Calculated properties

Within DFT-r2SCAN, polar orthorhombic (Pca21) ZrO2 ((011) film at +3% biaxial strain, uniform polarization reversal with the polar and spacer layers swapping roles) (remark: not checked against measurements) is found to have a spontaneous polarization (half the charge switched along c) of 40.0 μC/cm².